| Crystal | Symmetry | Case | Theory | Shortest B–As bond length, q = 0 [angstrom] | B off-site displacement, q = 0 [angstrom] |
|---|---|---|---|---|---|
| tetragonal ordered AlSb0.5As0.5 | P-4m2 | boron substitutional on aluminum, chemically ordered alloy | HSE06 hybrid DFT | 2.20 | 0.03 |